Task: estimate the DD-r²SCAN + one-dimensional multiphonon theory with HSE06 coupling result for V(O)-N(O) in bixbyite indium oxide (Ia-3) (spin-polarized, total moment 1 μB at charge state +2 and 0 μB at charge state +1, not the lowest-energy structure but a metastable one at charge state +2) (remark: one charge is never the lowest (negative U); the host also self-traps holes; the repulsion is overstated; such values missed their lab check badly, and real capture can be far faster).
Answer: direct multiphonon hole capture cross-section at 300 K, charge state +1 1.4e-20 cm²

Q: What does rev-vdW-DF2 give for N(ads) on Ru(0001) with an existing CH2CHCH2 coverage of 2.9 nm⁻² (surface cell area 1.02 nm²) (remark: this method missed its lab check on clean surfaces)?
A: The formation energy with NH3(g) and H2(g) as reference states is -0.36 eV and the ΔΔE_ads vs. clean surface (positive = weaker binding) is 0.01 eV.